Simulation summary

rev-vdW-DF2 + harmonic transition-state theory predicts that outward diffusion of S at the Si-terminated Mo3Si(110) surface (1.5 S atoms/nm², from its most stable site 2.15 to 4.3 Å deep to that up to 2.15 Å deep) (remark: not checked against measurements; metastable, as a structure with a displaced host atom lies over 1 eV lower) has a decimal logarithm of the rate constant k in reciprocal seconds at 200 °C of 3.0, a decimal logarithm of the rate constant k in reciprocal seconds at 300 °C of 4.7 and a decimal logarithm of the rate constant k in reciprocal seconds at 400 °C of 5.9.

rev-vdW-DF2 predicts that the band of the Al-O stretch of OH bonded to two Al and Zn (one mode per cell) at the reacting site after the step O-SiMe3* + ZnEt2 → O-ZnEt* + SiMe3Et (earlier: SiMe3(NMe2) binds at O-H and loses NMe2 as HNMe2) on hydroxylated α-Al$_2$O$_3$(0001) (15.3 bridging OH/nm²) (A$_{cell}$ = 1.4 nm²) (remark: such values missed their lab check in r2SCAN+rVV10; the product may have lower forms; less sure, as it couples to atoms that were held) has an ω$_{harm}$ of 656 cm-1.